First-principles data

| formula | space group | case | functional | remark | hole eff. mass (directional harmonic avg.) [m_0] |
|---|---|---|---|---|---|
| SnGeSTe | Pm | -3% uniaxial strain along [010] | vdW-DF-C09 | doubtful: the gap is so narrow that the bands may be inverted | 0.312 |